Task: estimate the PBE result for MnNiAs (P4/nmm).
Answer: crystallographic density D_x 7.69 g/cm³, crystal binding energy relative to isolated atoms 4.12 eV atom⁻¹ and DOS at the Fermi level 0.63 per eV per atom

Q: What does PBE give for Cs3BO3 (C2/m) (no spin)?
A: The crystallographic density D_x is 4.27 g/cm³ and the crystal binding energy relative to isolated atoms is 4.37 eV atom⁻¹.